DFT results

tetragonal TaHfPb2O6 (P4/mmm, #123), ε_biax = -0.5% in the (001) plane; PET-OMAD-S (machine-learned potential); V/N: 13.4 Å³/atom
orthorhombic SnTiSr2O6 (Pmm2, #25), at 2.5 gigapascals; PET-OMat-S (machine-learned potential); V/N: 13.0 Å³/atom